LuFe<sub>2</sub>CrO<sub>6</sub> (R3), transition: Curie
functional: HSE06 fit to orders
mean-field Curie temperature from HSE06 energy mapping: 637 K
Curie-Weiss temperature from HSE06 energy mapping: -675 K
HSE06 spin-wave bandwidth from exchange constants fitted to magnetic orderings: 89 meV
HSE06 spin wave stiffness coefficient from exchange constants fitted to spin configurations: 574 meV Å²

Cd<sub>3</sub>CoCr<sub>8</sub>S<sub>16</sub> (P6<sub>3</sub>mc), transition: Curie
functional: HSE06 fit to orders
mean-field Curie temperature from HSE06 energy mapping: 390 K
Curie-Weiss temperature from HSE06 energy mapping: 85 K
HSE06 spin-wave bandwidth from exchange constants fitted to magnetic orderings: 89 meV
HSE06 spin wave stiffness coefficient from exchange constants fitted to spin configurations: 153 meV Å²

iron sesquioxide (P-1), transition: Curie
functional: HSE06 fit to orders
mean-field Curie temperature from HSE06 energy mapping: 1092 K
Curie-Weiss temperature from HSE06 energy mapping: -1074 K
HSE06 spin-wave bandwidth from exchange constants fitted to magnetic orderings: 150 meV
HSE06 spin wave stiffness coefficient from exchange constants fitted to spin configurations: 824 meV Å²
expt.: Fe2O3 (hematite, R-3c): Curie-Weiss temperature -2000 K